Simulation summary

The point defect V_{Al} in θ-Al2O3 (Al site in a shell of 4 O, mean radius 1.77 Å, charge states -2 and -3 with net moments of 1 μB and 0 μB respectively) was studied in HISS (remark: an unsure charge correction; such values missed their lab check), where its photoluminescence linewidth at 0 K for recombination of a conduction-band electron with the defect in charge state -2 equals 0.80 eV and its emission bandwidth at 0 K for hole capture by a center of charge -3 equals 0.80 eV.
The point defect Al_{As} in zinc-blende AlAs (space group F-43m, no. 216) (total spin moment of 3 μB in the +1 charge state and 2 μB in the 0 charge state) was studied in DD-r2SCAN (remark: such values missed their lab check), where its emission bandwidth at 0 K for hole capture by a center of charge 0 equals 0.20 eV.
Within DD-r2SCAN, the (As_{Si}–Cl_{C}) defect complex in 4H-SiC (on a hexagonal Si lattice site and a quasi-cubic C lattice site, total spin moment 1 μB in the +3 charge state and 0 μB in the +2 charge state) (remark: the pair isn't bound at some charges; such values missed their lab check) is found to have a photoluminescence linewidth at 0 K for recombination of a conduction-band electron with the defect in charge state +3 of 0.33 eV and an emission bandwidth at 0 K for hole capture by a center of charge +2 of 0.38 eV.
Within DD-r2SCAN, Ca on Ga's site next to a vacancy of O in beta-Ga2O3 (space group C2/m) (on the Ga site with 4 O neighbours at a mean 1.84 Å and the O site with 3 Ga neighbours at a mean 1.91 Å, net spin 2 μB at charge +3 and 1 μB at charge +2) (remark: such values missed their lab check) is found to have a photoluminescence linewidth at 0 K for recombination of a conduction-band electron with the defect in charge state +3 of 0.59 eV.
Within DD-r2SCAN, the point defect W_{i} in monoclinic HfO2 (space group P2_1/c, no. 14) (total spin moment of 0 μB in the 0 charge state and 1 μB in the -1 charge state) (remark: the spin is unsure; a lower electronic state was found; the host also self-traps holes; such values missed their lab check) is found to have an emission bandwidth at 0 K for hole capture by a center of charge -1 of 0.39 eV.
The (Si_{As}–V_{Ga}) defect complex in cubic GaAs (total spin moment of 0 μB in the -2 charge state and 1 μB in the -3 charge state) was studied in HISS (remark: the pair isn't bound at some charges; such values missed their lab check), where its photoluminescence linewidth at 0 K for recombination of a conduction-band electron with the defect in charge state -2 equals 0.14 eV and its emission bandwidth at 0 K for hole capture by a center of charge -3 equals 0.13 eV.
The (B_{Si}–S_{Si}) defect complex in diamond cubic Si (space group Fd-3m, no. 227) (total spin moment of 0 μB in the +1 charge state and 1 μB in the 0 charge state) was studied in HISS (remark: such values missed their lab check), where its photoluminescence linewidth at 0 K for recombination of a conduction-band electron with the defect in charge state +1 equals 0.09 eV and its emission bandwidth at 0 K for hole capture by a center of charge 0 equals 0.12 eV.
Within HISS, Be on Ga's site next to a vacancy of Ga in wurtzite GaN (space group P63mc) (net spin 1 μB at charge +1 and 0 μB at charge 0, in a metastable form at charge 0) (remark: the same atoms are lower as another defect; such values missed their lab check) is found to have a photoluminescence linewidth at 0 K for recombination of a conduction-band electron with the defect in charge state +1 of 0.47 eV and an emission bandwidth at 0 K for hole capture by a center of charge 0 of 0.48 eV.
The point defect Sb_{In} in zinc-blende InP (total spin moment of 0 μB in the +2 charge state and 1 μB in the +1 charge state) was studied in HSE (remark: such values missed their lab check), where its emission bandwidth at 0 K for hole capture by a center of charge +1 equals 0.19 eV.
Ir on Al's site in wurtzite AlN (space group P63mc) (net spin 1 μB at charge -3 and 0 μB at charge -4) was studied in r²SCAN (remark: an unsure charge correction; one charge would lose its carrier to a band; such values missed their lab check), where its emission bandwidth at 0 K for hole capture by a center of charge -4 equals 0.41 eV.
Within r²SCAN, the point defect C_{O} in monoclinic ZrO2 (O sublattice position coordinated by 3 Zr atoms, mean separation 2.09 Å, total spin magnetization 2 μB (charge state +2), 1 μB (charge state +1), metastable state of the +1 defect) (remark: one charge is never the lowest (negative U); the spin is unsure; the host also self-traps holes; such values missed their lab check) is found to have an emission bandwidth at 0 K for hole capture by a center of charge +1 of 0.52 eV.
Within HISS, the (Al_{Si}–F_{i}) defect complex in quartz (SiO2) (space group P3_221, no. 154) (total spin moment of 1 μB in the -1 charge state and 0 μB in the -2 charge state) (remark: it has rearranged away from the named sites; the pair isn't bound at some charges; such values missed their lab check) is found to have a photoluminescence linewidth at 0 K for recombination of a conduction-band electron with the defect in charge state -1 of 0.81 eV and an emission bandwidth at 0 K for hole capture by a center of charge -2 of 0.66 eV.
Within HSE, Co on Mg's site in MgO (space group Fm-3m) (net spin 3 μB at charge 0 and 2 μB at charge -1) (remark: such values missed their lab check) is found to have an emission bandwidth at 0 K for hole capture by a center of charge -1 of 0.72 eV.
The point defect Co_{Hf} in zircon-type HfSiO4 (total spin moment of 4 μB in the -1 charge state and 3 μB in the -2 charge state) was studied in HISS (remark: such values missed their lab check), where its photoluminescence linewidth at 0 K for recombination of a conduction-band electron with the defect in charge state -1 equals 0.56 eV and its emission bandwidth at 0 K for hole capture by a center of charge -2 equals 0.54 eV.
The (B_{Si}–C_{Si}) defect complex in beta-Si3N4 (space group P6_3/m, no. 176) (N↑ − N↓ equivalent to 1 μB at q = 0 and 0 μB at q = -1, higher-lying local minimum at q = -1) was studied in HSE (remark: the pair isn't bound at some charges; such values missed their lab check), where its photoluminescence linewidth at 0 K for recombination of a conduction-band electron with the defect in charge state 0 equals 0.66 eV and its emission bandwidth at 0 K for hole capture by a center of charge -1 equals 0.60 eV.
The (W_{In}–Zn_{Ga}) defect complex in monoclinic indium gallium zinc oxide InGaZnO4 (space group P2/m, no. 10) (ordered-cation cell, In site, coordination number 6 (O), d_avg = 2.19 Å, M = 1 μB (q = +1), M = 2 μB (q = 0), metastable at q = +1) was studied in DD-r2SCAN (remark: such values missed their lab check), where its emission bandwidth at 0 K for hole capture by a center of charge 0 equals 0.50 eV.
Interstitial H in BN (space group F-43m) (net spin 1 μB at charge 0 and 0 μB at charge -1, in a metastable form at charge 0) was studied in DD-r2SCAN (remark: such values missed their lab check), where its photoluminescence linewidth at 0 K for recombination of a conduction-band electron with the defect in charge state 0 equals 0.56 eV and its emission bandwidth at 0 K for hole capture by a center of charge -1 equals 0.84 eV.
Within HISS, vanadium on a lattice site in diamond (C) (total spin moment of 1 μB in the 0 charge state and 2 μB in the -1 charge state) (remark: such values missed their lab check) is found to have a photoluminescence linewidth at 0 K for recombination of a conduction-band electron with the defect in charge state 0 of 0.18 eV and an emission bandwidth at 0 K for hole capture by a center of charge -1 of 0.17 eV.
Within HSE, the (C_{O}–H_{i}) defect complex in ordered Hf0.5Zr0.5O2 (space group Pc, no. 7) (O site, CN = 2 Hf + 1 Zr, ⟨d⟩ = 2.11 Å, M = 1 μB (q = +2) and 0 μB (q = +1), metastable geometry for q = +1) (remark: it has rearranged away from the named sites; one charge is never the lowest (negative U); the host also self-traps holes; such values missed their lab check) is found to have an emission bandwidth at 0 K for hole capture by a center of charge +1 of 0.54 eV.